First-principles data

a (110) superlattice of perovskite BaTiO3 and BaSnO3, 1 and 1 cation planes in turn, stress-free, space group P4mm | DD-PBE0 on r²SCAN+rVV10 geometries (remark: not checked against measurements) | theoretical band gap 4.41 eV
wurtzite AlN with Ga on 12.5% of the cation sites and Y on 12.5% of the cation sites, stress-free, one quasi-random Al36Ga6Y6N48 cell, lowest unconstrained path found for polarization reversal in 48 formula units | HSE06 on r²SCAN+rVV10 geometries | theoretical band gap (at the transition state) 4.02 eV
CaO:Be (rock salt, 8 Be_Ca in 16 f.u.), P1, one SQS, σij = 0 | DD-PBE0 on r²SCAN+rVV10 geometries (remark: not checked against measurements; the rock-salt cell is probably only metastable; the rock-salt cell is partly reconstructed) | theoretical band gap 6.58 eV
stack of two WSSe monolayers with opposing dipoles (S-W-Se/Se-W-S) in the AbA BcB arrangement, compressive normal stress of 4 GPa across the layers, letters run bottom to top, capital letters denote anions | rev-vdW-DF2 with spin-orbit coupling (remark: not checked against measurements) | theoretical band gap 1.13 eV
polar orthorhombic (Pca21) ZrO2 with Sr on 6.25% of the cation sites and compensating vacancies on 3.12% of the O sites, clamped to the polar phase's (001) plane at +2% biaxial strain, in its own lowest orientation, one quasi-random Zr30Sr2O62 cell | HSE06 on r²SCAN+rVV10 geometries (remark: not checked against measurements) | theoretical band gap (counting any defect levels) 5.04 eV
HfO2 + 6.25 at.% Er (cation basis), orthorhombic Pbca, antipolar, with 1.56% of O sites empty to balance the dopant charge, polar-phase (111) in-plane lattice, ε∥ = 0%, this phase in its lowest-energy epitaxial orientation, single quasirandom Hf30Er2O63 supercell | HSE06 on r²SCAN+rVV10 geometries (remark: not checked against measurements; 4f levels left out) | theoretical band gap (counting any defect levels) 5.48 eV
bilayer of WSiGeN4 (N-Si-N-W-N-Ge-N from the bottom) on WSi2N4 in AbBcBbA CaAbAaC stacking, stacking notation starts at the bottom, capitals mark anions, common in-plane lattice imposed on the layers | HSE06 on r²SCAN+rVV10 geometries (remark: not checked against measurements) | theoretical band gap 2.33 eV
polar orthorhombic (Pca21) Hf0.5Zr0.5O2 with Ho on 18.8% of the cation sites and compensating vacancies on 4.69% of the O sites, stress-free, one quasi-random Hf13Zr13Ho6O61 cell | r²SCAN (remark: not checked against measurements; the polar phase is strongly distorted; a more distorted form of the stress-free polar phase is lower; 4f levels left out) | theoretical band gap (counting any defect levels) 4.24 eV
monoclinic P21/c Hf0.5Zr0.5O2 co-doped with Zn (3.12%) and W (3.12%) on the cation sublattice, zero stress, one Hf15Zr15ZnWO64 special quasirandom structure (SQS) | r²SCAN+rVV10 (remark: not checked against measurements) | theoretical band gap (counting any defect levels) 2.65 eV
bilayer of GaSe-type In2SSe (S-In-In-Se from the bottom) on InSe in AbbA BaaB stacking, stacking notation starts at the bottom, capitals mark anions, common in-plane lattice imposed on the layers | rev-vdW-DF2 with spin-orbit coupling (remark: not checked against measurements) | theoretical band gap 0.99 eV
ZrO2 + 6.25 at.% In (cation basis), orthorhombic Pbca, antipolar, with 1.56% of O sites empty to balance the dopant charge, polar-phase (111) in-plane lattice, ε∥ = 0%, this phase in its lowest-energy epitaxial orientation, single quasirandom Zr30In2O63 supercell | DFT-LDA (remark: not checked against measurements) | theoretical band gap (counting any defect levels) 3.41 eV
bilayer of BiTeI (Te-Bi-I from the bottom) in AbC AcB stacking, stacking listed bottom to top, anions in uppercase | rev-vdW-DF2 (remark: not checked against measurements) | theoretical band gap 1.20 eV
zb-Al0.75Sc0.25N with 2.08% of the cation sites and 2.08% of the N sites left vacant for charge compensation, zero stress, one Al35Sc12N47 special quasirandom structure (SQS) | HSE06 on r²SCAN+rVV10 geometries (remark: this method missed its lab check) | theoretical band gap (counting any defect levels) 1.60 eV
wurtzite BeO doped with 41.7% Zn on the cation sites, unstressed, one Be28Zn20O48 SQS, uniform polarity inversion across the flat-layer hexagonal state | HSE06 on r²SCAN+rVV10 geometries | theoretical band gap (at the transition state) 4.62 eV
Hf0.5Zr0.5O2 + 3.12 at.% Sr (cation basis), orthorhombic Pbca, antipolar, with 1.56% of O sites empty to balance the dopant charge, polar-phase (001) in-plane lattice, ε∥ = +1%, this phase in its lowest-energy epitaxial orientation, single quasirandom Zr16Hf15SrO63 supercell | GGA-PBEsol (remark: not checked against measurements) | theoretical band gap (counting any defect levels) 3.91 eV
ZrO2 in the tetragonal P42/nmc structure with Tb replacing 12.5% of the cations, charge-balanced by vacancies on 3.12% of the O sites, zero stress, one Zr28Tb4O62 special quasirandom structure (SQS) | HSE (remark: not checked against measurements; the tetragonal cell is distorted, and is tetragonal only on average; 4f levels left out) | theoretical band gap (counting any defect levels) 5.58 eV
ZnO in the NaCl (B1) structure containing 8.33% lithium and 8.33% aluminum on the metal sites, zero stress, one Zn40Li4Al4O48 special quasirandom structure (SQS) | r²SCAN (remark: the same calculation in HSE06 missed its lab check) | theoretical band gap (counting any defect levels) 1.93 eV
wurtzite GaN alloyed with Zn and Sn at 16.7% and 16.7% of the cation sites, respectively, zero stress, one Ga32Zn8Sn8N48 special quasirandom structure (SQS) | HSE06 on r²SCAN+rVV10 geometries (remark: this method missed its lab check) | theoretical band gap (counting any defect levels) 1.59 eV
Hf0.5Zr0.5O2 (orthorhombic, Pca21, polar) with 3.12% of the anions replaced by Se, zero stress, one Hf16Zr16O62Se2 special quasirandom structure (SQS) | HSE06 on r²SCAN+rVV10 geometries (remark: not checked against measurements) | theoretical band gap (counting any defect levels) 3.32 eV
polar Pca2₁ phase of Hf0.5Zr0.5O2 with 6.25 cat.% Sr and compensating vacancies on 3.12% of O sites, biaxially strained (0%) (001) film, single Hf15Zr15Sr2O62 SQS, coherent polarization reversal, O-crossing path through Pbcm (cation planes traversed) | HSE06 on r²SCAN+rVV10 geometries | theoretical band gap (at the transition state) 5.01 eV
rock salt GaN with Mg on 16.7% of the cation sites and Ge on 16.7% of the cation sites, stress-free, one quasi-random Ga32Mg8Ge8N48 cell | HSE06 on r²SCAN+rVV10 geometries (remark: this method missed its lab check) | theoretical band gap (counting any defect levels) 2.14 eV
polar orthorhombic HfO2 (space group Pca2_1) with 3.12% of the cations replaced by Ca and 3.12% by W, cell relaxed to zero stress, single Hf30CaWO64 SQS, all units switched together through Pbcm, oxygen penetrating the cation planes | HSE06 on r²SCAN+rVV10 geometries | theoretical band gap (at the transition state) 3.80 eV
rock salt AlN with Be on 8.33% of the cation sites and Ti on 8.33% of the cation sites, stress-free, one quasi-random Al40Be4Ti4N48 cell | DFT-LDA (remark: the same calculation in HSE06 missed its lab check) | theoretical band gap (counting any defect levels) 1.29 eV
rock salt GaN with Mg on 25% of the cation sites and W on 8.33% of the cation sites, stress-free, one quasi-random Ga32Mg12W4N48 cell | HSE06 on r²SCAN+rVV10 geometries (remark: this method missed its lab check) | theoretical band gap (counting any defect levels) 2.45 eV
ZrO2 in the tetragonal P42/nmc structure with Zn replacing 3.12% of the cations, charge-balanced by vacancies on 1.56% of the O sites, polar-phase (111) in-plane lattice, ε∥ = 0%, this phase in its lowest-energy epitaxial orientation, single quasirandom Zr31ZnO63 supercell | DFT-LDA (remark: not checked against measurements) | theoretical band gap (counting any defect levels) 3.91 eV
monoclinic P21/c Hf0.5Zr0.5O2 co-doped with Ca (3.12%) and Ta (6.25%) on the cation sublattice, zero stress, one Zr15Hf14Ta2CaO64 special quasirandom structure (SQS) | GGA-PBEsol (remark: not checked against measurements) | theoretical band gap (counting any defect levels) 3.57 eV
Mg-doped monoclinic Hf0.5Zr0.5O2 (P21/c) with 3.12% of cation sites doped, charge-compensating O vacancies on 1.56% of O sites and uncompensated O vacancies on a further 1.56%, zero stress, one Zr16Hf15MgO62 special quasirandom structure (SQS) | HSE (remark: not checked against measurements) | theoretical band gap (counting any defect levels) 2.67 eV
non-polar orthorhombic (Pbcn) HfO2 with Y on 3.12% of the cation sites and V on 3.12% of the cation sites, stress-free, one quasi-random Hf30YVO64 cell | r²SCAN (remark: not checked against measurements) | theoretical band gap (counting any defect levels) 2.52 eV
antipolar Pbca HfO2 co-doped with 3.12% La and 3.12% Y on the cation sublattice and charge-compensated by 1.56% vacancies on the O sublattice, zero stress, one Hf30LaYO63 special quasirandom structure (SQS) | GGA-PBEsol (remark: not checked against measurements) | theoretical band gap (counting any defect levels) 3.68 eV
a bilayer of ZrSSe (S-Zr-Se from the bottom) on ZrSSe (Se-Zr-S from the bottom) in AcB CaB stacking, sites lettered from the bottom, anions in capitals | HSE06 on r²SCAN+rVV10 geometries (remark: not checked against measurements) | theoretical band gap 1.43 eV
Zn/Ti co-substituted GaN in the layered hexagonal phase, kept flat, with cation-site fractions of 8.33% and 8.33%, respectively, wz (0001) in-plane lattice, ε∥ = +2%, 1 SQS, Ga40Zn4Ti4N48 | HSE06 on r²SCAN+rVV10 geometries (remark: this method missed its lab check) | theoretical band gap (counting any defect levels) 2.81 eV
polar Pca2₁ phase of HfO2 with 6.25 cat.% Gd and compensating vacancies on 1.56% of O sites, (001)-oriented film at +1% epitaxial strain, biaxial, one Hf30Gd2O63 special quasirandom structure, uniform switching through the t-phase | HSE06 on r²SCAN+rVV10 geometries (remark: the tetragonal structure is no minimum here, so the path may pass by others; 4f levels left out) | theoretical band gap (at the transition state) 5.24 eV